Calculations on Hf transport along the (10-11)/[1-210] symmetric tilt grain boundary in hexagonal close-packed Ru with r2SCAN (remark: this method missed its lab check) yield a segregation energy from the Ru lattice interior, most stable bulk site as reference (negative = stable segregation) of -0.52 eV.
With rev-vdW-DF2, we obtain for TaI5(ads) → TaI4(ads) + I(ads) on Al-terminated Al3Ta(110) at an I precoverage of 5.7 nm⁻² (1.4 nm² cell) (remark: this method missed its lab check on clean surfaces' barriers; the layer rearranges into a higher form than its reference, and a lower one may exist; no saddle was found on the path) an Ea along the proposed path (from the adsorbed reactant) of 0.57 eV.
With r2SCAN, we obtain for polar orthorhombic (Pca21) ZrO2 with Ba on 6.25% of the cation sites and compensating vacancies on 3.12% of the O sites (clamped to the polar phase's (111) plane at 0% biaxial strain, in its own lowest orientation, one quasi-random Zr30Ba2O62 cell) (remark: not checked against measurements) a shortest cell edge in the pseudocubic setting of 5.070 angstrom, an intermediate pseudocubic lattice constant of 5.159 angstrom and a longest pseudocubic lattice constant of 5.332 angstrom.
With HSE06 ΔSCF on r²SCAN+rVV10 geometries, we obtain for a C atom (in CH2O2; bonded to H and 2 O, and to Si of the surface) of reacted HCOOH (inserted into a surface Si-Si bond) on F-terminated Si(100)-(2×1) (one F per dimer atom) (coverage 0.85 per nm²) (remark: not checked against measurements; other products may be lower) a C 1s XPS peak shift on the binding-energy scale (zero at C bonded to H and 2 O in gas-phase HCOOH) of -2.33 eV.